When Ag2AuPdSn6 (P2, #3) is calculated with DFT (r2SCAN), the DOS within ~0.2 eV of EF is 0.377 states/eV per atom.
When NiO2Sb (C222_1, #20) (magnetic moments reversed on every other (100) plane) is calculated with DFT (r2SCAN), the DOS within ~0.4 eV of EF is 0.145 states/eV per atom, the maximum local spin moment is 0.998 μB and the E − E(FM start) is 19.79 meV per Ni atom.